Task: estimate the DFT-r2SCAN result for VW3O8 (space group Immm) (under uniaxial strain of -3.6% in the [001] direction).
Answer: length of lattice vector a 5.775 angstrom, cell parameter along the b axis 6.791 angstrom, lattice constant c 6.609 angstrom, ρ 9.361 g/cm^3, mean nearest-neighbor separation 1.936 angstrom and minimum first-shell distance around W 1.956 angstrom

Q: What does DFT-PBEsol give for CdSn4Se5 (space group I4/mmm)?
A: The ΔE_f is -0.44 eV per atom.